Computed values

Crystal; Case; Method; Remark; Infrared intensity (per cell, field normal to the surface) [km/mol]
Si(001)-2×1 with adsorbed H on all spectator sites; "band of the skeletal bend at B bonded to two Cl and Si (mixed with the skeletal bend at Si bonded to B and three Si; motion of the slab's own bonds; one mode per cell) at the reacting site after the step BCl3(g) → BCl2* + Cl* (at the two atoms of one dimer (bare Si and bare Si)), 2.4 nm² surface cell"; PBEsol; "not checked against measurements; the product may have lower forms"; 0.4
amorphous SiO2 with 4.1 OH per nm²; band of the umbrella of CH3 bonded to N (2 modes per cell) at the reacting site after the step O-H* + O-Hf(NEtMe)3* → (O)2Hf(NEtMe)2* + HNEtMe (earlier: Hf(NEtMe)4 binds at O-H and loses NEtMe as HNEtMe), 1.5 nm² cell; PBEsol; "not checked against measurements; one small patch, and a learned potential made the glass; the product may have lower forms"; 7.5
bare β-Si3N4(0001); "band of the twist of CH2 bonded to C and N (the lower in wavenumber of 2 such; one mode per cell) at the reacting site after the step Hf(NEtMe)4 → Hf(NEtMe)3* + NEtMe*, 1.5 nm² cell"; r2SCAN+rVV10; "not checked against measurements; the product may have lower forms"; 0.3
amorphous HfO2 surface model (OH coverage = 6.7 nm⁻²); "band of the O-H stretch of hydrogen-bonded OH bonded to two Hf (the lower in wavenumber of 2 such; one mode per cell), 1.2 nm² surface cell"; rev-vdW-DF2; "not checked against measurements; one small patch, and a learned potential made the glass"; 230
Ge(100)-(2×1) with 0.5 ML OH and 0.5 ML H (one of each on every dimer, OH all on one side of the row); band of the bend of OH bonded to Ge (4 modes per cell), 1.3 nm² surface cell; PBEsol; not checked against measurements; 130